| crystal | space group | case | theory | remark | result |
|---|---|---|---|---|---|
| dimolybdenum nitride (Mo2N) | I4_1/amd, no. 141 | unsupported Ø 0.55 nm nanowire with [110] axial orientation, made, 12 atoms/cell, cell formula Mo8N4, 300 K, I ∥ wire axis | PBEsol on rescaled r2SCAN geometries | not checked against measurements; partly reconstructed from the ideal cut; functionals differ widely on its moments; its moments gain little, and may vanish with more k-points; gapped, so only thermal carriers conduct and the value is very unsure | conductance in the ballistic limit 0.432 G₀; G_ballistic/A 0.142 ×10¹⁵ S/m²; Sharvin conductance per unit area relative to the bulk value 0.152; conductivity relative to bulk at the same constant relaxation time 0.0364 |
| α-quartz SiO2(0001) with 9.7 geminal silanols per nm² | - | recoil ejection of Si(OH)2 from the surface, single 17.04 eV recoil event, entire Si(OH)2 fragment knocked perpendicularly away from the surface, initially held by 2 Si–O bonds with its Si atom 1.00 Å lower than the highest atom, lateral cell area 1.44 nm², 0 K | r2SCAN molecular dynamics | may be off, as the trajectory didn't conserve energy well | normal kinetic energy of Si(OH)2 at 183.05 fs 0.27 eV; normal kinetic energy of Si(OH)2 at 254.7 fs 0.30 eV; normal kinetic energy of Si(OH)2 at 310.47 fs 0.11 eV |
| gaseous SO2F⁺ | - | singlet, cation of: fluorodioxosulfur | ωB97X-D3(BJ) | - | net atomic charge of sulfur in the Hirshfeld scheme 0.91 e; Hirshfeld net atomic charge on each oxygen -0.01 e; net atomic charge of fluorine in the Hirshfeld scheme 0.12 e |
| a-Al2O3 functionalized with OH at 7.2 groups/nm² | - | surface Al atom (bonded to 5 O, and to O of the adsorbate; 2.0 Å below the adsorbate-free surface's top heavy atom) beside intact adsorbed HCHO, adsorbed at a surface density of 0.90 × 10¹⁴ per cm² | r2SCAN ΔSCF on r2SCAN+rVV10 geometries | one small patch, and a learned potential made the glass; the surface is metastable, as it has a lower form; its calibration, in a metal, may not carry over; at best metastable, as a reacted form is lower | Al 2p3/2 binding energy (referenced to the vacuum level of the adsorbate-free surface, calibrated to one measured line) 79.93 eV |
| gaseous Ru(NMe2)2⁻ | - | quartet, anion of: bis(dimethylamido)ruthenium | r2SCAN-D4//ωB97X-D3(BJ) | a ground state's spin is unsure | ΔEel(quartet → doublet) 0.02 eV |
| single layer of SnS-type SnSe | - | at -2% strain along the armchair axis with the other axis held, in a form with the cell's two metals shifted opposite ways, on the polar form's lattice | r2SCAN+rVV10 | not checked against measurements | total energy with respect to the polar structure 40.72 meV per 4-atom cell |
| fluorinated silicate glass (SiOF) containing 7 at.% F (Si36F8O68 cell) | - | reaction Si-F + HCl → Si-Cl + HF of one molecule with one Si-F bond, at the bond giving the lowest saddle point located | r2SCAN on r2SCAN+rVV10 geometries | barely checked against measurements; the glass is a bond-switching model; probably about 0.2 eV too low, to judge by coupled cluster on molecules | ETS − E(lowest state of the molecule beside the bond) 1.65 eV |
| F atom transfer from adsorbed SiF2CH3 to the Si-terminated Mo3Si(110) surface, leaving SiFCH3* | - | - | RPBE//rev-vdW-DF2 | - | transition-state energy relative to the adsorbed reactant 0.36 eV |
| O interstitial in amorphous In-Ga-Zn-O (In:Ga:Zn = 1:3:6) | - | at a site where it rests at charge 0 as a peroxide ion, with O bonded to Ga at 1.94 Å, Ga at 1.97 Å, Zn at 2.35 Å, and O bonded to Zn at 2.06 Å, Zn at 2.32 Å, Zn at 2.49 Å, Fermi level at the conduction band minimum, against ½O2 | DFT-HSE06 | a learned potential made the glass; not checked against measurements, and a related check on crystals missed; one site in one model | charged-state formation energy (q = 0) 1.19 eV; charged-state formation energy (q = -2) -1.66 eV |
| CsCl-type LuPd | Pm-3m, no. 221 | - | r2SCAN + spin-orbit coupling | not checked against measurements | ρ₀λ figure of merit in the constant-mean-free-path approximation 8.50 ×10⁻¹⁶ Ω m² |
| Al_W in a-Ni55W45 | - | arithmetic mean over sites | PBEsol on r2SCAN geometries | not checked against measurements; a learned potential made the glass; only 1 site gave a value | substitution energy relative to bulk Al and bulk W -0.55 eV |
| planar-constrained hexagonal h-AlN with 16.7% of the cations replaced by Gd | - | film constrained in plane to the (0001) net of the wurtzite phase, equibiaxial strain +3%, alloy modeled by one Al40Gd8N48 SQS | r2SCAN+rVV10 | - | volume per cation 21.79 Å^3; c/a ratio 1.370; (σxx + σyy)/2 with z along the plane normal, tensile positive -9.2 GPa |
| substitutional point defect Nb_B in an unsupported h-BN monolayer | - | - | dielectric-dependent range-separated hybrid r2SCAN | - | most stable charge state for EF at midgap 0.00 e; q_max (stable charge states) 1 e; most negative stable charge state -1 e |
| planar-constrained hexagonal h-AlN with 16.7% of the cations replaced by In | - | film constrained in plane to the (0001) net of the wurtzite phase, equibiaxial strain -1%, alloy modeled by one Al40In8N48 SQS | HSE06 on r2SCAN+rVV10 geometries | not checked against measurements | energy relative to the wurtzite film 578.4 meV per formula unit |
| gas-phase reaction HN(CH3)2 + Si(OCH3)(OSiH3)3 → CH3OH + Si(OSiH3)3(N(CH3)2) | - | second reactant: a molecular model of a methoxy group; surface modeled: silica | ωB97X-D3(BJ) | - | r(H–N) of the reacting bond in the first reactant 1.01 Å; MBO(H–N) for the reacting bond in the first reactant 0.98; length of the reacting Si–O bond in the second reactant 1.62 Å; Mayer bond order of the reacting Si-O bond in the second reactant 1.24; q(Si) (Hirshfeld, reacting atom of reactant 2) 0.6 e |
| a free-standing (101) film of 2 cation layers cut from tetragonal (P42/nmc) Hf0.5Zr0.5O2 | - | indexed on a 3.6 × 3.6 × 5.2 Å cell, Hf and Zr in alternate planes, with 4 × (O replaced by 2 F) on each face per 45 Å² cell | r2SCAN+rVV10 | not checked against measurements; the film left that phase as it relaxed, and what it became depends on the search; the phase may yet survive in DFT | cation Bader charge averaged over cation layer 1 on both sides (layer 1 = outermost) 2.74 e |
| the aqueous equilibrium [Ga(H2O)6]³⁺ + Br⁻ ⇌ [GaBr(H2O)5]²⁺ + H2O | - | - | PBE0-D3(BJ)/SMD//B3LYP-D4 with no outer waters | the same calculation in ωB97M-V/SMD missed its lab check; the method's mean absolute error on like measurements is 8.8 log units | log₁₀ K_bind (25 °C) 9.1 |
| gas-phase release of a singly charged hydrogen cation from WHF3⁺ to form WF3 | - | - | ωB97M-V//ωB97X-D3(BJ) | not checked against measurements; a ground state's spin is unsure | D(0 K) 7.69 eV |
| a 4-atom In cluster on Ru(0001) | - | lowest form found, unreacted with the surface | RPBE | the same calculation in r2SCAN+rVV10 missed its lab check; a larger cell may hold a lower, longer shape | energy gain per atom on clustering of isolated adatoms (positive if clustering is favorable) 0.04 eV; single-atom removal energy, referenced to an isolated adatom on the surface 0.01 eV; average energy per atom needed to remove all atoms of the cluster from the surface to vacuum as free atoms 2.73 eV; energy to split into supported clusters of 2 and 2 atoms 0.11 eV |
| single Mo atom on suspended single-layer 1H-MoSe2 with one V_Se in the top face | - | - | r2SCAN+rVV10 | this method missed its lab check | binding energy at the global-minimum site with respect to the free atom, positive if bound 3.76 eV; energy relative to bulk Mo at its deepest site 2.23 eV; lowest-energy-site energy with respect to an adatom on the pristine monolayer -2.79 eV |
| reaction H2O + Si(OH)(OSiH3)(NHSiH3)2 → SiH3(NH2) + Si(OH)2(OSiH3)(NHSiH3) in aqueous solution | - | undissociated solutes at 1 mol L⁻¹ in pure water, no explicit solvent molecules | ωB97M-V/C-PCM//B3LYP-D4 | checked against only a few measurements | ΔG_rxn at 25 °C -40.9 kJ mol⁻¹ |
| Zr in place of one Si atom 4.5 Å below the Si-terminated CoSi2(111) surface | - | - | RPBE on rescaled rev-vdW-DF2 geometries | the same calculation in rev-vdW-DF2 missed its lab check on pure metals; the thin clean slab is slightly more stable with its upper planes slid | energy to replace one silicon atom with zirconium using the elemental solids as reservoirs 0.47 eV; seg. energy (ref. like site at depth 6.1 Å, negative favors this site) -0.03 eV |
| lutetium monosilicide (LuSi) | Cmcm, no. 63 | off-stoichiometric, +0.2 at.% Si | r2SCAN + transition-state theory with r2SCAN vibrations | this method missed its lab check on diffusion in compounds; a lower path may exist | Ea of the net-transport (non-tracer) diffusivity of Si along a at 300 °C 2.13 eV; log10 of the mass-transport (non-tracer) diffusion coefficient of Si along the a axis in cm²/s at 100 °C -34.9; log10 of the mass-transport (non-tracer) diffusion coefficient of Si along the a axis in cm²/s at 300 °C -24.9; log10 of the mass-transport (non-tracer) diffusion coefficient of Si along the a axis in cm²/s at 400 °C -22.1; pre-exponential term D0 of Si diffusion along [100] (net transport, not tracer) 6e-07 cm²/s; activation volume of the non-tracer, net-transport diffusivity of Si in the [100] direction 1.18 atomic volumes |
| carbon (C) | Fd-3m, no. 227 | boron on a lattice site neighboring boron on a lattice site (B_C–B_C), most favourable atomic arrangement for each defect charge | DD-r2SCAN | the pair may not be bound | V_rel (q = -2, EF = VBM) 3.8 Å^3; relaxation volume in charge state -2 with the Fermi level at the conduction band minimum 2.1 Å^3; slope of defect formation energy vs. (001) biaxial tensile strain, charge state -2, Fermi level at VBM -201 meV/%; strain derivative of the defect formation energy for uniaxial stress along [110] (tensile strain positive), charge state -2, EF at the VBM, minimum over defect orientations -100 meV/%; formation energy change per unit tensile strain under [110] uniaxial stress, highest value over orientations, q = -2, EF at the valence band maximum -98 meV/% |